Computed values

compound & symmetry & case & method & remark & result \\
\hline
Co(CH2CHCH2)(CO)3 adsorbed on Si-terminated CoSi2(111) precovered with 6.1 Co per nm² & - & in-plane cell area 1.49 nm² & optB88-vdW//rev-vdW-DF2 & the same calculation in rev-vdW-DF2 missed its lab check on clean surfaces; a bond is so stretched that an adsorbate may be little more than its pieces; it binds differently on the clean surface & change in adsorption energy from the clean surface (positive if weaker) -2.08 eV \\
amorphous indium gallium oxide with an atomic In:Ga ratio of 1:5 & - & O atom (bonded to 1 In and 2 Ga; 3.38 Å from the defect) at an O vacancy holding two H (charge +2; as one H on metal and a hydroxyl; the missing O was bonded to 1 In and 2 Ga; nearest metals Ga at 1.8 Å, Ga at 1.9 Å, In at 2.3 Å, Ga at 3.1 Å and Ga at 3.3 Å) & DFT-r2SCAN & not checked against measurements; a learned potential made the glass; without the cell's charged background, about 0.2 eV higher per unit of positive charge; with the core hole its sign may differ & initial-state O 1s binding-energy shift (relative to its element's mean in the defect-free film) 0.29 eV; initial-state O 1s binding-energy shift (relative to the same atom without the defect) 0.09 eV \\
AlMo3 & No. 223 & bound Ar–vacancy pair, with the vacancy on the Al site,, Ar at a site neighboring 12 Mo & DFT-r2SCAN & - & shortest Ar-Mo distance 2.64 Å; distance of Ar from the nearest ideal Al site (a vacated one) 0.24 Å \\
Co (cobalt metal) & No. 225 & suspended (111)-oriented film, 4 nm in thickness,, 20-layer slab at 300 K, current in the [10-1] direction & RPBE on rescaled PBEsol geometries & not checked against measurements; a lower magnetic state may have been missed & ballistic conductance per width 65.7 G₀/nm; ballistic conductance per cross-sectional area 1.24 ×10¹⁵ S/m²; ratio to the bulk's ballistic conductance per area 0.778; ratio to the bulk's conductivity (at the same constant relaxation time) 0.792; share of the ballistic conductance in the majority spin channel 41 % \\